With PET-OMat-S (machine-learned potential), we obtain for ordered Cs0.5Li0.5I (No. 71) an E_f of -1.50 eV/atom.
Calculations on RuRh4Ti5 (No. 123) with optB88-vdW yield an E_f of -0.75 eV/atom.
With BEEF-vdW, we obtain for RbK2P (No. 225) an E_f of -0.17 eV/atom.
With PBEsol, we obtain for NbNS (No. 71) an E_f of -0.78 eV/atom.